Calculated properties

We ran harmonic transition-state theory on RPBE//rev-vdW-DF2 on the reaction Co(iPr-dad)2* → Co(iPr-dad)* + iPr-dad* on Co/Si-terminated CoSi(100) precovered with 0.6 iPr-dad per nm² (1.56 nm² cell, iPr-dad: 1,4-diisopropyl-1,4-diazabutadiene) (remark: close to its periodic image, so may depend on the cell's size; a lower path may have been missed; any barrier to entering the layer is left out; only an estimate, as no saddle converged; may be too fast, as any rise to the separated fragments isn't counted) and found that its decadic logarithm of the reactive sticking coefficient at 300 °C in the absence of blocking by the layer is -45.4.

We ran ωB97M-V//ωB97X-D3(BJ) on the gas-phase dissociative ionization e⁻ + SeCl(OSiMe3) → Se(OSiMe3)⁺ + Cl + 2 e⁻ (remark: not checked against measurements) and found that its 0 K thermochemical limit for the reaction is 10.69 eV.

We ran LAK on r2SCAN geometries on an O atom (bonded to 2 Ga and 1 Zn at 1.83 to 1.98 Å) in amorphous GaZnO_x (Ga/Zn = 1/1) (pristine, quenched model 5) (remark: such values missed their lab check; a learned potential made the glass) and found that its ¹⁷O QCC (C_Q) is 4.93 MHz.

We ran harmonic transition-state theory on rev-vdW-DF2 on the reaction Ru(C6H6)(chd)* → Ru(chd)* + C6H6* on Al-terminated RuAl(100) precovered with 6.2 CH3 per nm² (1.61 nm² cell, chd: 1,3-cyclohexadiene) (remark: this method missed its lab check on clean surfaces' barriers; may be too fast, as any rise to the separated fragments isn't counted) and found that its 200 °C forward rate constant, log10(k/s⁻¹) is -6.8, its 300 °C forward rate constant, log10(k/s⁻¹) is -3.5, its 400 °C forward rate constant, log10(k/s⁻¹) is -1.2 and its decadic logarithm of the reactive sticking coefficient at 300 °C in the absence of blocking by the layer is -14.8.

We ran ωB97M-V//ωB97X-D3(BJ) on the vapor-phase ligand metathesis of GeH2Cl2 with BH3 giving GeH3Cl and BH2Cl and found that its Eckart tunnelling correction κ for the highest-energy TS at 100 °C is 1, its Eckart tunnelling correction κ for the highest-energy TS at 200 °C is 1, its Eckart tunnelling correction κ for the highest-energy TS at 300 °C is 1 and its Eckart tunnelling correction κ for the highest-energy TS at 400 °C is 1.

When a Cl atom (bonded to Si) of intact adsorbed SiCl2 on hydroxylated monoclinic HfO2(-111), with 2.3 terminal OH and 2.3 bridging OH per nm² (coverage 0.76 per nm²) is calculated with r2SCAN ΔSCF on r2SCAN+rVV10 geometries (remark: its lab check passed, but had no case like this; at best metastable, as a reacted form is lower), the binding energy Eb of the chlorine 2p3/2 level with respect to the vacuum level of the surface without adsorbates (calibrated to one measured line) is 203.76 eV.

When the reaction TaCl* → Ta* + Cl* on Si-terminated TaSi2(10-12) precovered with 5.2 Cl per nm² (1.53 nm² cell) is calculated with optB88-vdW//rev-vdW-DF2 (remark: the same calculation in rev-vdW-DF2 missed its lab check on clean surfaces' barriers; the layer rearranges into a higher form than its reference, and a lower one may exist; the barrier may be too high, as the path starts above the reactants' lowest state; the saddle has no imaginary mode on a rigid slab; the surface itself rearranges; the barrier may be too low, as DFT didn't follow the whole path), the forward barrier Ea,fwd, referenced to the adsorbed reactant is 3.47 eV.

When an In atom (bonded to 6 O; 3.61 Å from the defect) at an O vacancy (charge +2; the missing O was bonded to 1 In, 1 Ga and 2 Zn; nearest metals Zn at 2.2 Å, Ga at 2.3 Å, Zn at 2.4 Å, In at 2.6 Å and Zn at 3.4 Å) in In-Ga-Zn oxide (amorphous, 2:1:3 metal atomic ratio) is calculated with HSE06 on r2SCAN geometries (remark: such values missed their lab check, which had only other elements; a learned potential made the glass), the C_Q(¹¹⁵In) is -260 MHz.

When the gas-phase TS for protolytic formation of Ti(CH3O)2Br2 from Ti(CH3O)Br3 and CH3OH with release of HBr (on the singlet potential energy surface) is calculated with ωB97X-D3(BJ), the interatomic distance R(Ti-Br) of the cleaving bond is 3.09 angstrom, the Mayer bond order of the breaking Ti–Br bond is 0.32, the interatomic distance R(H-O) of the cleaving bond is 1.30 angstrom, the Mayer bond order of the breaking H–O bond is 0.29, the length of the forming Ti–O bond is 1.87 angstrom and the Mayer bond order (MBO) of the Ti–O bond being formed is 0.71.

We ran harmonic transition-state theory on rev-vdW-DF2 on the reaction Cu(CH3CH(CH2)CH3)* → Cu(CH3C(CH2)CH3)* + H* on Al/Cu-terminated η2-CuAl(001) (axes b < c < a) (remark: this method missed its lab check on barriers; the barrier may be too low, as DFT didn't follow the whole path) and found that its 200 °C forward rate constant, log10(k/s⁻¹) is 5.6, its 300 °C forward rate constant, log10(k/s⁻¹) is 7.0, its 400 °C forward rate constant, log10(k/s⁻¹) is 7.9 and its log10 of the reverse rate constant in s⁻¹ at 300 °C, per site at unit coverages is 8.8.

We ran ωB97X-D3(BJ) on the gas-phase formation of TaH3I2 and HI from TaH2I3 and H2 by protonolysis and found that its length of the newly formed Ta–H bond in the first product is 1.72 angstrom, its Ta–H Mayer bond order in the first product (new bond) is 0.95, its q_Hirshfeld(Ta) in product 1 is 0.38 e, its d(H–I) of the new bond in the second product is 1.61 angstrom and its Mayer bond order between the newly bonded H and I atoms in the second product is 0.99.

We ran DD-PBE0 on HSE06 geometries on a complex of La incorporated on the Hf sublattice and F incorporated on the O sublattice (La_{Hf}–F_{O}) in ZrHfO4 in Pc, monoclinic (polar orthorhombic phase, Hf and Zr in alternate (001) planes, charge -1, spin 1/2, on the O site with 1 Hf and 2 Zr at a mean 2.11 Å, about C1 symmetry, nucleus: Zr with 7 O at 2.07 to 2.21 Å, 3.31 Å from the atom with the most spin) and found that its net unpaired spin inside the atomic Voronoi polyhedron is 0.096 electrons.

When an N atom (bonded to 2 C and As; one of 2 alike) of intact adsorbed As(NMe2)3 on clean Cu(111) surface (coverage 1.14 × 10¹⁴ cm⁻²) is calculated with r2SCAN ΔSCF on r2SCAN+rVV10 geometries (remark: not checked against measurements), the initial-state part of the N 1s shift (relative to N bonded to 2 C and As in gaseous As(NMe2)3, after adding the adsorbate-free surface's work function) is 2.01 eV.

We ran DFT (r2SCAN) on N incorporated on the O sublattice (N_{O}) in anatase TiO2 (spin state with total moment 0 μB for defect charge +7 and 1 μB for defect charge +6) (remark: it has rearranged away from the named sites; the same atoms are lower as another defect; one charge is never the lowest (negative U); an unsure charge correction; this method missed its lab check) and found that its (7+/6+) charge transition level above the VBM is 1.04 eV and its (7+/6+) charge transition level below the CBM is 1.49 eV.

We ran rev-vdW-DF2 on SiBrI3 adsorbed on C49 TiSi2(021) with Si termination (a < c < b setting) (remark: this method missed its lab check; some starts fell apart, so it may be short-lived) and found that its adsorption energy (negative values indicate binding) is -0.62 eV and its E_form using HBr, SiH4, HI and H2 gases as references is -3.36 eV.

When Co on Al's site in wurtzite AlN in P63mc (charge -2, spin 1, about C1 symmetry, nucleus: Co with 4 N at 2.06 to 2.14 Å, part of the defect and with the most spin) is calculated with PBEsol on HSE06 geometries (remark: transition-metal guests' couplings missed their lab check; the orbital term is left out, and may be large), the A_iso(⁵⁹Co) is -108 MHz and the anisotropic ⁵⁹Co hyperfine parameter b (A∥ = a + 2b) is -13.3 MHz.

When C interstitial near the 4H-SiC(11-20)/nitrided SiO2 interface (a-SiO2 at 0.9 Å from interface 2, charge state +2: 1 N, charge state -2: 1 H + 1 O + 2 Si) is calculated with TASK (remark: one site in one model; one charge is only metastable; the same calculation in HSE06 missed its lab check), the (+2/+1) charge transition level above the VBM of 4H-SiC is -0.39 eV.

We ran DFT (r2SCAN) on an O atom (bonded to 3 Ga; to 4 Ga without the defect; 2.93 Å from the defect) at an O vacancy holding two H (charge +2; as one H on metal and a hydroxyl; the missing O was bonded to 3 Ga; nearest metals Ga at 1.8 Å, Ga at 2.1 Å, Ga at 2.1 Å, Ga at 3.1 Å and Ga at 3.6 Å) in amorphous InGaO_x (In/Ga = 1/5) (remark: not checked against measurements; a learned potential made the glass; without the cell's charged background, about 0.2 eV higher per unit of positive charge; with the core hole its sign may differ) and found that its O 1s binding energy shift in the initial-state approximation, relative to the O mean in the pristine film is 0.45 eV and its ΔEB(O 1s, initial state) with respect to the same site in the defect-free cell is 0.37 eV.

We ran hybrid DFT (HSE06) on a complex of a missing O atom and Na incorporated on the Zn sublattice (v_{O}–Na_{Zn}) in ZnO (spin state with total moment 1 μB for defect charge 0 and 0 μB for defect charge -1) (remark: one charge is never the lowest (negative U); such energies were too low in their lab check) and found that its vertical optical ionization energy, electron to the conduction band, initial charge state -1 is 1.64 eV and its vertical transition energy for radiative hole capture, initial charge state -1 is 0.90 eV.

When a metal with a share of the trapped electrons at an O vacancy (charge 0) in amorphous InGaO_x (In/Ga = 1/2) is calculated with HSE06 on r2SCAN geometries (remark: such values missed their lab check; a learned potential made the glass; some sites may ionize in a larger cell; some sites include a lasting rearrangement of the glass), the magnitude of the ⁷¹Ga quadrupole coupling constant C_Q, averaged over 38 sites where the metal is Ga is 21.3 MHz, the absolute ⁷¹Ga C_Q (lowest of 38 sites where that metal is Ga) is 6.6 MHz, the maximum magnitude of C_Q(⁷¹Ga) over 38 such Ga sites is 35.9 MHz, the standard deviation (1σ) of the magnitude of the ⁷¹Ga quadrupolar coupling constant C_Q over 38 sites where that atom is Ga is 7.6 MHz, the mean ⁷¹Ga NQCC magnitude C_Q, averaged over the 32 sites bonded to 3 O is 22.4 MHz and the mean ⁷¹Ga NQCC magnitude C_Q, averaged over the 6 sites bonded to 4 O is 15.2 MHz.

We ran r2SCAN ΔSCF on r2SCAN+rVV10 geometries on a C atom (in C10H10Ni; bonded to H and 2 C, and to C of the surface) of reacted NiCp2 (turned into C11H13Ni (with CH3 from the slab, on Si)) on α-cristobalite SiO2(101) with 2.4 OSiMe3 and 2.4 OH per nm² (coverage 0.61 per nm²) (remark: its lab check passed, but had no case like this; one of several forms of this termination; other products may be lower) and found that its binding energy Eb of the carbon 1s level with respect to the vacuum level of the surface without adsorbates (calibrated to one measured line) is 289.50 eV.

When interstitial H (charge -1; 5.1 Å into the amorphous SiO2 from the interface; nearest its centre are H at 0.0 Å, Si at 1.5 Å and O at 2.3 Å) in a stack of SiO2 on (001)-oriented Si with 1.5% compressive biaxial strain applied is calculated with PBEsol on HSE06 geometries (remark: atoms' shifts narrowly missed their lab check; one small model of the interface), the initial-state contribution to the defect-induced Si 2p binding-energy shift of an atom 3.2 Å from the defect's center is -1.06 eV and the initial-state contribution to the defect-induced Si 2p binding-energy shift of an atom 3.3 Å from the defect's center is -0.60 eV.

When a 6-layer WSe2 film with layer sequence AbA CaC AbA BcB CaC AbA (stacking written from the bottom layer up, anion sites capitalized) is calculated with DFT (LDA) (remark: not checked against measurements), the separation of the closest atomic planes of layers 1 and 2 (numbered bottom to top) is 3.078 angstrom, the separation of the closest atomic planes of layers 2 and 3 (numbered bottom to top) is 3.086 angstrom, the separation of the closest atomic planes of layers 3 and 4 (numbered bottom to top) is 3.087 angstrom, the separation of the closest atomic planes of layers 4 and 5 (numbered bottom to top) is 3.085 angstrom and the separation of the closest atomic planes of layers 5 and 6 (numbered bottom to top) is 3.077 angstrom.

We ran HSE06 (relaxed in HSE06) on chlorine incorporated in place of oxygen in an amorphous oxide of In, Ga and Zn in the atomic ratio 2:3:1 (O site, d(Ga–O) = 1.84, 1.87 Å and d(In–O) = 2.07 Å in the defect-free cell) (remark: a learned potential made the glass; not checked against measurements; one site in one model; includes a lasting rearrangement of the glass; the glass itself moved as HSE06 relaxed it) and found that its Fermi level, counted upwards from the conduction band minimum, at which the ion takes two electrons and parts into a neutral O vacancy and a distant ion (charge +1) is -0.08 eV.

We ran hybrid DFT (HSE06) on Pt on Zn's site in MgZnO2 in Pmc21 (an ordered alloy) (remark: a charge may not be stable) and found that its q_min (lowest stable charge state) is -2 e.

When an O atom (bonded to 1 In and 2 Ga at 1.89 to 2.08 Å) in In-Ga-Zn oxide (amorphous, 3:2:1 metal atomic ratio) (pristine, quenched model 6) is calculated with r2SCAN with semicore states (remark: such values missed their lab check; a learned potential made the glass), the ¹⁷O QCC (C_Q) is 5.38 MHz.

We ran r2SCAN+rVV10 with HSE06 band edges on a Zn interstitial defect (Zn_{i}) in orthorhombic Sb2Se3 in Pnma, orthorhombic (remark: a further charge may be stable; a lower state may be missing) and found that its highest thermodynamically stable charge state is 2 e and its q_min (lowest stable charge state) is 0.00 e.

When interstitial K in zinc-blende GaSb in F-43m is calculated with r2SCAN+rVV10 with HSE06 band edges (remark: a lower state may be missing), the highest thermodynamically stable charge state is 1 e and the q_min (lowest stable charge state) is 0.00 e.

We ran DFT (r2SCAN) on a Ga atom (neighbours O at 1.90, 2.00, 2.03, 2.09 and 2.17 Å; H at 1.72 Å; nearest metal In at 2.93 Å; 1.72 Å from the defect) at interstitial H (charge -1; as H on metal; nearest metals Ga at 1.7 Å, Zn at 2.2 Å, In at 2.2 Å, Zn at 2.8 Å and In at 3.1 Å) in In-Ga-Zn oxide (amorphous, 1:1:2 metal atomic ratio) (remark: not checked against measurements; a learned potential made the glass; usually not the lowest form at this charge; without the cell's charged background, about 0.2 eV higher per unit of positive charge; with the core hole its sign may differ) and found that its Ga 1s binding energy shift in the initial-state approximation, relative to the Ga mean in the pristine film is 0.19 eV and its ΔEB(Ga 1s, initial state) with respect to the same site in the defect-free cell is -0.23 eV.

We ran DFT (LDA) on polar orthorhombic (Pca21) HfO2 with Sc on 6.25% of the cation sites and P on 6.25% of the cation sites (stress-free, one quasi-random Hf28Sc2P2O64 cell, uniform polarization reversal with oxygen crossing the cation planes, through Pbcm) (remark: not checked against measurements) and found that its polarization reversal barrier is 162.8 meV per formula unit, its relative energy of the reversed state (initial state = 0, dopants not redistributed) is 0.5 meV per formula unit and its spontaneous polarisation along c, taken as half the switched charge is 80.6 μC cm⁻².

We ran r2SCAN+rVV10 on the band of the free N-H stretch of hydrogen-bonded NH2 bonded to Hf and Si (the higher in wavenumber of 2 such; one mode per cell) at the reacting site after the step N-HfCl(NH2)2* + NH3 → N-Hf(NH2)3* + HCl (earlier: HfCl4 binds at N-H and loses Cl as HCl, then NH3 replaces the grafted group's Cl with NH2, releasing HCl (twice)) on β-phase Si3N4 (0001) surface with areal densities of 6.0 NH2/nm² and 6.0 NH/nm² (1.5 nm² supercell) (remark: such values missed their lab check in r2SCAN+rVV10; the product may have lower forms) and found that its harmonic frequency is 3558 cm⁻¹ and its harmonic wavenumber ν̃ of the deuterated analogue (D instead of H) is 2613 cm⁻¹.

We ran PBEsol ΔSCF on r2SCAN geometries on a Hf atom (bonded to 6 O at 2.01 to 2.78 Å, 1 F at 2.14 Å and 1 N at 2.73 Å; bonded to the added F; 2.8 Å into the amorphous HfO2 from the electrode's outer plane) at F on O's site (2.0 Å into the amorphous HfO2 from the electrode's outer plane) in a stack of HfO2 (amorphous) contacted on both sides by TiN(001) (remark: atoms' shifts narrowly missed their lab check; one small model of the interface; the stack has a lower, rebuilt form; a final state screened by an electron from the metal, up to 1 eV under the poorly screened one; the frozen core made Hf's shifts 21% too large in test molecules) and found that its Hf 4f binding energy shift with respect to the same atom without the defect is 0.27 eV, its initial-state contribution to the Hf 4f core-level shift relative to the same atom without the defect is 0.42 eV and its Hf 4f chemical shift due to final-state effects, relative to the same atom in the defect-free system is -0.15 eV.